Compound	Space group	Functional	Result
Ti10AuSb5	I422	r2SCAN	resistivity times mean free path along worst axis 65.8 ×10⁻¹⁶ Ω m²
Mg2AlSn	P21/m	r2SCAN	states at the Fermi level per eV per atom of its element (Al 3p) 0.34; states at the Fermi level per eV per atom of its element (Sn 5s) 0.040; states at the Fermi level per eV per atom of its element (Sn 5p) 0.27
C24H22Mn3N28	C2	r2SCAN+rVV10	formation energy 0.08 eV per atom
ZrCo2Ga5	I4/mmm	r2SCAN	shear modulus 76.7 GPa; Young's modulus 191 GPa; Poisson ratio 0.25; density 8.04 g/cm³; hydrostatic bulk modulus 125 GPa; universal anisotropy index 0.18
C6H18Cl2N18NiO4	P3	r2SCAN+rVV10	field gradient Vzz (Ni) 0.82 ×10²¹ V/m²; field gradient's asymmetry (Ni) 0.00; quadrupole coupling size (Ni) 3.23 MHz; highest NQR line (Ni) 1.61 MHz
Cu2HgSiS4	I-42m	HSE06	theoretical least direct gap 1.56 eV; theoretical band gap with spin-orbit coupling 1.55 eV; theoretical least direct gap with spin-orbit coupling 1.55 eV
Sc3CoSn	P63/mmc	r2SCAN	states at Fermi level with spin-orbit coupling 0.27 per eV per atom
Hf2IrGe	P21/m	r2SCAN	electrons per atom (filled shells, Ge 4p) 3.2; band centre from the Fermi level (filled shells, Ge 4p) -3.39 eV
SnSbTe3	P21/m	HSE06	theoretical band gap with spin-orbit coupling 0.00 eV
Zr6FeCu	I4/mmm	r2SCAN	field gradient Vzz (Fe) -1.33 ×10²¹ V/m²; field gradient's asymmetry (Fe) 0.13; field gradient Vzz (Cu) -1.79 ×10²¹ V/m²; field gradient's asymmetry (Cu) 0.02; quadrupole coupling size (Cu) 9.54 MHz; highest NQR line (Cu) 4.77 MHz
KCuMnCl5	C2/c	r2SCAN+U+rVV10	mean field temperature 303 K; Curie Weiss temperature 303 K; magnon bandwidth 77 meV; spin wave stiffness 116 meV Å²; exchange stiffness 0.95 pJ/m
TlNpSnBr6	P-31c	HSE06	theoretical band gap 3.34 eV